Q: What does PBEsol+D3(BJ) give for Ca4TeSIBr (space group P2/m) (remark: doubtful: it includes the strain energy of another functional's geometry)?
A: The energy relative to the composition-weighted average of Ca<sub>4</sub>TeSI<sub>2</sub> and Ca<sub>4</sub>TeSBr<sub>2</sub> in their P2/m forms is 24.90 meV per atom.

Task: estimate the GGA-PBEsol result for Cd<sub>2</sub>C (space group Fm-3m, #225).
Answer: density of states N(E) averaged over approximately E<sub>F</sub> ± 0.4 eV 0.138 states/eV per atom and maximum zone-centre vibrational frequency of the computational cell 374.5 cm^-1

Task: estimate the rev-vdW-DF2 result for SnSTe (space group C2/m, #12) ((100)-plane biaxial strain: +0.8%).
Answer: calculated VBM–CBM gap 0.00 eV

Task: estimate the HSE result for ZrSnO4 (space group P212121).
Answer: calculated VBM–CBM gap 4.33 eV

Task: estimate the r²SCAN result for Sr<sub>2</sub>ScNbO<sub>6</sub> (space group Fm-3m, #225).
Answer: ΔE<sub>f</sub> -3.45 eV atom⁻¹

Q: What does r²SCAN give for NiSb<sub>2</sub> (space group Fm-3m, #225)?
A: The lowest zone-center optical phonon frequency (negative if imaginary) is 117.3 cm^-1.

Q: What does GGA-PBEsol give for Ti3NiRh2 (space group P4/mmm)?
A: The C<sub>33</sub> is 242.9 GPa, the C<sub>44</sub> is 57.20 GPa, the Poisson's ratio from the Hill-averaged bulk and shear moduli is 0.389, the longitudinal sound velocity v<sub>l</sub> (polycrystalline) is 5.697 km/s, the transverse sound velocity v<sub>t</sub> of the polycrystalline aggregate is 2.431 km/s and the Debye temperature from elastic constants is 339.5 K.

Q: What does r²SCAN+SOC give for InZrF<sub>5</sub> (space group Imm2, #44)?
A: The ΔE<sub>f</sub> is -3.33 eV atom⁻¹.